First-principles data

| Crystal | Symmetry | Case | Theory | Work function Φ [eV] |
|---|---|---|---|---|
| MgCu3Ga2 | P63/mmc | (10-10) surface plane, 7.2 Å slab | DFT-PBEsol | 4.43 |